Calculated properties

RhAlCl₆ (rhodium aluminum chloride), Ni_Rh in a sheet, site fraction 1/4
functional: r2SCAN meta-GGA
cell spin magnetic moment: 1 Bohr magnetons
largest single-site spin moment (m_max): 1.299 Bohr magnetons

Ti-Pt-In-Bi compound Ti₂Pt₂InBi in Fdd2, Ir_Pt, site fraction 1/8
functional: DFT (PBEsol)
remark: doubtful
cell spin magnetic moment: 0.001 Bohr magnetons
largest single-site spin moment (m_max): 0.000 Bohr magnetons

InGa2TeSe2 in P3m1, neutral Ga vacancy (next to 1 In and 3 Se), 48-atom cell
functional: optB88-vdW
remark: doubtful: the moment doesn't fit the electron count, so bands are partly filled on this k-mesh
cell spin magnetic moment: 0.799 Bohr magnetons
largest single-site spin moment (m_max): 0.055 Bohr magnetons

Sr3Al2MoO9 in P-3m1, N substituting for O (next to 1 Al and 1 Mo), 11.1% N
functional: r2SCAN+rVV10
cell spin magnetic moment: 0.960 Bohr magnetons
largest single-site spin moment (m_max): 0.149 Bohr magnetons